First-principles data

crystal  space group  case  functional  remark  result
rhombohedral arsenic telluride  -  freestanding sheet, 1 monolayer  r²SCAN+D3(BJ)  -  directional harmonic mean hole mass ⟨1/mh*⟩⁻¹ 0.248 m₀
Ca2GeO4 (calcium orthogermanate)  No. 70  -  PBEsol  -  directional harmonic mean hole mass ⟨1/mh*⟩⁻¹ 1.559 m₀; arithmetic mean of the Voigt and Reuss shear moduli 43.06 GPa; Young's modulus (Voigt–Reuss–Hill average) 112.7 GPa; Poisson's ratio (Hill) 0.309; longitudinal sound velocity vl (polycrystalline) 6.465 km s⁻¹; transverse elastic wave velocity in the polycrystal 3.399 km s⁻¹
NaBi2NbO6  P21/c  -  GAM  doubtful  directional harmonic mean hole mass ⟨1/mh*⟩⁻¹ 0.841 m₀
Li4Ta7Nb5O32  No. 1  -  vdW-DF-cx  doubtful  directional harmonic mean hole mass ⟨1/mh*⟩⁻¹ 2.101 m₀
Cd4ZnS4Se  No. 160  -  r2SCAN  -  directional harmonic mean hole mass ⟨1/mh*⟩⁻¹ 0.354 m₀
CaBiS2Br  No. 12  -  r²SCAN+D3(BJ)+SOC  -  directional harmonic mean hole mass ⟨1/mh*⟩⁻¹ 2.639 m₀
Zn2SiGeP4  No. 82  -  HSE12s  -  directional harmonic mean hole mass ⟨1/mh*⟩⁻¹ 0.306 m₀; arithmetic mean of the Voigt and Reuss shear moduli 56.60 GPa; Young's modulus (Voigt–Reuss–Hill average) 140.1 GPa; maximum zone-centre phonon frequency ω_max of the modelled cell 487.9 1/cm; mixing energy relative to ZnSiP2 and ZnGeP2 in the I-42d structure 0.291 meV atom⁻¹; Poisson's ratio (Hill) 0.237
Ba4AgAuO4F2  No. 12  -  AM05  doubtful  directional harmonic mean hole mass ⟨1/mh*⟩⁻¹ 6.183 m₀
In2Al2PSb3  No. 35  -  rSCAN  -  directional harmonic mean hole mass ⟨1/mh*⟩⁻¹ 0.145 m₀
Zr4S7Se  No. 8  -  r²SCAN+D3(BJ)  -  directional harmonic mean hole mass ⟨1/mh*⟩⁻¹ 0.770 m₀
Ce2S3O  No. 224  -  r2SCAN  -  directional harmonic mean hole mass ⟨1/mh*⟩⁻¹ 0.920 m₀
ZnCPN  Fdd2  -  r2SCAN  -  directional harmonic mean hole mass ⟨1/mh*⟩⁻¹ 1.500 m₀